{"compound": "2H-AlN", "system": "complex formed by carbon on the nitrogen site and gallium on the aluminum site, charge +1, spin 1, about C1 symmetry, nucleus: Al with 3 N at 1.85 Å and 1 C at 2.15 Å, 2.15 Å from the atom with the most spin", "method": "PBEsol on HSE06 geometries", "remark": "the isotropic part lacks core polarization", "isotropic ²⁷Al hyperfine coupling a [MHz]": -3.39, "axial ²⁷Al hyperfine coupling b (A∥ = a + 2b) [MHz]": 6.44}
{"compound": "4H-SiC", "system": "complex formed by beryllium on the silicon site and the oxygen interstitial, 4H polytype, charge -2, on the Si site with 4 C at 1.89 to 1.90 Å, atom: O with 1 C at 1.43 Å, 1 Be at 1.53 Å and 1 Si at 1.82 Å, part of the defect", "method": "r2SCAN ΔSCF", "remark": "such values missed their lab check", "core-level O 1s binding-energy shift (relative to O on C's site at charge +2) [eV]": -4.05, "initial-state part of the O 1s shift (relative to O on C's site at charge +2) [eV]": -4.76, "final-state (screening) part of the O 1s shift (relative to O on C's site at charge +2) [eV]": 0.71}